Simulation summary

Calculations on the gas-phase reaction SiBr2I2 → SiBrI2 + Br with a collision-limit estimate on ωB97M(2)//PBE0-D3(BJ) with Lindemann falloff (remark: not checked against measurements) yield an upper bound on the rate constant as log10(k/s⁻¹), 300 °C, 100 Pa N2 of -16.1.
Calculations on a surface Ir atom (bonded to H and 9 Ir, and to C of the adsorbate; level with the adsorbate-free surface's top heavy atom) beside reacted BMe3 (split into C2H6B (on Ir) and CH3 (on Ir)) on bare Ir(111) (coverage 0.98 per nm²) with PBEsol ΔSCF on r²SCAN+rVV10 geometries (remark: its lab check passed, but had no case like this; other products may be lower) yield a binding energy of the Ir 4f7/2 photoemission line (zero at the Fermi level, calibrated using one measured line) of 60.66 eV and an Ir 4f7/2 relative binding energy (substrate line set to zero) of -0.15 eV.
With r²SCAN, we obtain for an Al-for-Hf substitution complexed with a N-for-O substitution in monoclinic hafnium dioxide (P2_1/c, No. 14) (charge +2, on the O site with 3 Hf at 2.04 to 2.14 Å, atom: Al with 4 O at 1.82 to 1.90 Å and 1 N at 1.89 Å, part of the defect) a ground-state partial charge on aluminum from Bader analysis of 2.48 e.
Calculations on the gas-phase reaction TaBr5 + NH3 → TaBr4(NH2) + HBr with transition-state theory on CCSD(T)//PBE0-D3(BJ) (remark: not checked against measurements; the barrier from the reactants' complex may be much higher) yield a log10 of the reaction frequency per molecule (s⁻¹) in 100 Pa of co-reactant at 200 °C of -0.9, a log10 of the reaction frequency per molecule (s⁻¹) in 100 Pa of co-reactant at 300 °C of -0.3 and a log10 of the reaction frequency per molecule (s⁻¹) in 100 Pa of co-reactant at 400 °C of 0.1.